Calculated properties

adsorbate-free InAs(110), band of the rock of CH3 bonded to Si (mixed with the antisymmetric Si-C stretch of CH3 bonded to Si; the 3rd highest in wavenumber of 3 such; 2 modes per cell) at the reacting site after the step SiMe3(NMe2) → SiMe3* + NMe2*, cell covering 1.6 square nanometres by r2SCAN+rVV10 (remark: the product may have lower forms) => intensity-weighted centroid of the harmonic frequencies 699 cm-1, harmonic frequency with H replaced by D 535 cm-1
monoclinic HfO2 (space group P21/c), interstitial W, charge +4, atom: W with 7 O at 1.96 to 2.30 Å and 1 Hf at 2.51 Å, part of the defect by PBEsol ΔSCF on r2SCAN geometries (remark: such values missed their lab check, which had only other elements; the ground state's spin is unsure) => W 4f XPS chemical shift vs. W on the Hf site (q = +2) -1.58 eV
the reaction HCOOH* → HCO* + OH* on Ru(0001) precovered with 1.9 chd per nm², 1.59 nm² cell, chd: 1,3-cyclohexadiene by rev-vdW-DF2 (remark: this method missed its lab check on clean surfaces' barriers) => reaction barrier measured from the adsorbed reactant 0.24 eV
alpha-quartz SiO2 (space group P3221), C on O's site next to N on O's site, in its lowest form at each charge by HSE (remark: the supercell may bias an open shell's anisotropy; depends on the cell's size; not checked against measurements) => slope of the defect formation energy versus biaxial strain in the (001) plane (tensile positive) for charge state 0 110 meV/%, strain derivative of the defect formation energy for uniaxial stress along [100] (tensile strain positive), charge state 0, minimum over defect orientations -24 meV/%, maximum ∂E_form/∂ε over orientations, uniaxial tension along [100] with lateral relaxation, charge state 0 133 meV/%